PBEsol ΔSCF on r²SCAN+rVV10 geometries gives a C atom (in a molecule with no bond to the surface; bonded to 3 H and O; one of 3 alike) of intact adsorbed SiMe(OMe)3 on α-cristobalite SiO₂(101) with 4.9 Q³ silanols/nm² (adsorbed at a surface density of 0.61 × 10¹⁴ per cm²) (remark: its lab check passed, but had no case like this) a binding energy E_b of the carbon 1s level with respect to the vacuum level of the surface without adsorbates (calibrated to one measured line) of 292.47 eV.